Computed values

TaWB2 in Pmc21 was studied in r2SCAN, where its plasma energy ħω_p equals 5.66 eV, its Fermi velocity vF (rms) equals 5.95 ×10⁵ m/s, its ρ·λ equals 10.4 ×10⁻¹⁶ Ω m², its ωp,min equals 5.20 eV, its maximum plasma frequency equals 6.20 eV and its best-axis ρλ equals 9.38 ×10⁻¹⁶ Ω m². Within r2SCAN, Zr₄RhPd in Cmmm, #65 is found to have a plasma energy ħω_p of 4.15 eV, a Fermi velocity vF (rms) of 4.51 ×10⁵ m/s, a ρ·λ of 13.9 ×10⁻¹⁶ Ω m², an ωp,min of 4.01 eV, a maximum plasma frequency of 4.24 eV and a best-axis ρλ of 12.6 ×10⁻¹⁶ Ω m². PtCuGa2 in P-1 was studied in r2SCAN, where its plasma energy ħω_p equals 5.66 eV, its Fermi velocity vF (rms) equals 8.39 ×10⁵ m/s, its ρ·λ equals 13.5 ×10⁻¹⁶ Ω m², its ωp,min equals 5.32 eV, its maximum plasma frequency equals 6.09 eV and its best-axis ρλ equals 12.1 ×10⁻¹⁶ Ω m². La₂RuCu₃Ge₄ in P4̄m2, #115 was studied in r2SCAN, where its plasma energy ħω_p equals 2.97 eV, its Fermi velocity vF (rms) equals 3.70 ×10⁵ m/s, its ρ·λ equals 23.1 ×10⁻¹⁶ Ω m², its ωp,min equals 2.52 eV, its maximum plasma frequency equals 3.17 eV and its best-axis ρλ equals 21.0 ×10⁻¹⁶ Ω m². Cr₂FeNi in Pmmm, #47 was studied in r2SCAN, where its plasma energy ħω_p equals 3.82 eV, its Fermi velocity vF (rms) equals 3.42 ×10⁵ m/s, its ρ·λ equals 12.8 ×10⁻¹⁶ Ω m², its ωp,min equals 3.43 eV, its maximum plasma frequency equals 4.34 eV and its best-axis ρλ equals 9.43 ×10⁻¹⁶ Ω m². Within r2SCAN, Ir₂InB₂ in Fddd, #70 is found to have a plasma energy ħω_p of 3.58 eV, a Fermi velocity vF (rms) of 6.20 ×10⁵ m/s, a ρ·λ of 24.1 ×10⁻¹⁶ Ω m², an ωp,min of 3.17 eV, a maximum plasma frequency of 4.12 eV and a best-axis ρλ of 17.2 ×10⁻¹⁶ Ω m². Ag₃Zn₈Ga₂ in R3̄m, #166 was studied in r2SCAN, where its plasma energy ħω_p equals 5.98 eV, its Fermi velocity vF (rms) equals 9.03 ×10⁵ m/s, its ρ·λ equals 13.5 ×10⁻¹⁶ Ω m², its ωp,min equals 5.53 eV, its maximum plasma frequency equals 6.19 eV and its best-axis ρλ equals 12.9 ×10⁻¹⁶ Ω m². RuCuGa₂ in Cmme, #67 was studied in r2SCAN, where its plasma energy ħω_p equals 2.94 eV, its Fermi velocity vF (rms) equals 3.82 ×10⁵ m/s, its ρ·λ equals 23.4 ×10⁻¹⁶ Ω m², its ωp,min equals 2.65 eV, its maximum plasma frequency equals 3.31 eV and its best-axis ρλ equals 17.9 ×10⁻¹⁶ Ω m². Y₃Au₂Si₃ in Cmcm, #63 was studied in r2SCAN, where its plasma energy ħω_p equals 2.75 eV, its Fermi velocity vF (rms) equals 4.01 ×10⁵ m/s, its ρ·λ equals 28.4 ×10⁻¹⁶ Ω m², its ωp,min equals 2.47 eV, its maximum plasma frequency equals 3.06 eV and its best-axis ρλ equals 23.5 ×10⁻¹⁶ Ω m². Within r2SCAN, LaMgCu in Pmma, #51 is found to have a plasma energy ħω_p of 2.97 eV, a Fermi velocity vF (rms) of 3.00 ×10⁵ m/s, a ρ·λ of 17.9 ×10⁻¹⁶ Ω m², an ωp,min of 2.69 eV, a maximum plasma frequency of 3.46 eV and a best-axis ρλ of 13.4 ×10⁻¹⁶ Ω m². Y8Ge3PSe3 in R-3m was studied in r2SCAN+rVV10, where its plasma energy ħω_p equals 2.16 eV, its Fermi velocity vF (rms) equals 3.90 ×10⁵ m/s, its ρ·λ equals 44.6 ×10⁻¹⁶ Ω m², its ωp,min equals 2.11 eV, its maximum plasma frequency equals 2.18 eV and its best-axis ρλ equals 44.0 ×10⁻¹⁶ Ω m². MgFeSn₄ in I4/mcm, #140 was studied in r2SCAN, where its plasma energy ħω_p equals 3.46 eV, its Fermi velocity vF (rms) equals 6.47 ×10⁵ m/s, its ρ·λ equals 27.3 ×10⁻¹⁶ Ω m², its ωp,min equals 2.65 eV, its maximum plasma frequency equals 4.68 eV and its best-axis ρλ equals 15.7 ×10⁻¹⁶ Ω m².